RhSbSe (P213), (100) surface / r²SCAN+rVV10 / surface energy per unit area 1.23 J/m²
IrSiTe (P21/c), (100) surface / r2SCAN / surface energy per unit area 0.80 J/m²
(110)-oriented perovskite ThTaN3 surface / r2SCAN (remark: perhaps lowered by a distortion) / surface energy per unit area 1.94 J/m²
(21-31)-oriented ThW6S8 surface (R-3) / r2SCAN (remark: perhaps lowered by a distortion) / surface energy per unit area 0.98 J/m²
(110)-oriented Pt2CoGa surface (I4/mmm) / r2SCAN / surface energy per unit area 1.81 J/m²
ScNbN (P4/nmm), (001) surface / r2SCAN / surface energy per unit area 1.65 J/m²
Sr2MgGeO5 (Ima2), (211) surface / r2SCAN (remark: may be polar) / surface energy per unit area 1.11 J/m²
(10-10)-oriented CuTcO4 surface (P3121) / r²SCAN+U (remark: perhaps lowered by a distortion) / surface energy per unit area 0.24 J/m²
(102)-oriented BaLaCuTiO6 surface (P4/mmm) / r2SCAN / surface energy per unit area 1.26 J/m²
(150)-oriented Ga2AlN3 surface (Cmc21) / r²SCAN+rVV10 / surface energy per unit area 2.33 J/m²
(01-12)-oriented Ba3NiTa2O9 surface (P-3m1) / r²SCAN+U (remark: may be polar) / surface energy per unit area 1.51 J/m²
(11-1)-oriented Li4Ca3Si2N6 surface (P-1) / r2SCAN / surface energy per unit area 0.74 J/m²
CsNbTeO6 (P4122), (110) surface / r2SCAN / surface energy per unit area 1.04 J/m²
(001)-oriented Ca3Pt2 surface (P4/mbm) / r2SCAN / surface energy per unit area 0.91 J/m²
(013)-oriented MnP-type PdSi surface / r²SCAN+rVV10 / surface energy per unit area 1.55 J/m²
YHf2N2 (R-3m), (01-18) surface / r2SCAN / surface energy per unit area 1.82 J/m²
(-111)-oriented Ta35WN18 surface (P1) / r2SCAN / surface energy per unit area 2.79 J/m²
(001)-oriented YPd4Cu6Au2 surface (Immm) / r2SCAN / surface energy per unit area 1.36 J/m²
(40-41)-oriented Hf5Ta3N12 surface (R-3) / r2SCAN / surface energy per unit area 1.11 J/m²
(311)-oriented ZrWCo4 surface (F-43m) / r2SCAN / surface energy per unit area 2.59 J/m²
(510)-oriented Lu2Zn4HfO4S5 surface (C222) / r2SCAN / surface energy per unit area 0.81 J/m²
(110)-oriented Mg5Zn14ScO(OH)20F19 surface (P1) / r2SCAN / surface energy per unit area 0.71 J/m²
(40-3)-oriented Fe3Al4 surface (C2/m) / r2SCAN / surface energy per unit area 1.84 J/m²
(100)-oriented Pt3Ti2Ta2O12 surface (Pn-3) / r2SCAN / surface energy per unit area 2.29 J/m²